DFT results

According to r²SCAN+rVV10, GdCuSb2 [P4/nmm] has a modulus of rigidity (G) of 33 GPa and an E of 87 GPa.
According to r²SCAN+rVV10, hexagonal ZrCl$_{2}$ (zirconium dichloride) [P6$_{3}$/mmc] has a modulus of rigidity (G) of 24 GPa and an E of 60 GPa.
According to r2SCAN meta-GGA, orthorhombic Al$_{2}$GaMn$_{3}$ [Cmmm] has a modulus of rigidity (G) of 76 GPa and an E of 181 GPa.
According to r²SCAN+rVV10, Zn4TeSe3 [Pmm2] has a modulus of rigidity (G) of 28 GPa and an E of 74 GPa.
According to r2SCAN meta-GGA, L12 SnNi$_{3}$ [Pm$\bar{3}$m] has a modulus of rigidity (G) of 86 GPa and an E of 223 GPa.
According to r2SCAN meta-GGA, ziesite (copper pyrovanadate) has a modulus of rigidity (G) of 30 GPa and an E of 81 GPa.
According to r2SCAN meta-GGA, rhombohedral Fe$_{9}$Lu$_{2}$Er [R$\bar{3}$m] has a modulus of rigidity (G) of 59 GPa and an E of 152 GPa.
At the r2SCAN meta-GGA level, rhombohedral InCo$_{2}$Fe$_{2}$ [R$\bar{3}$m] shows a modulus of rigidity (G) of 75 GPa and an E of 194 GPa.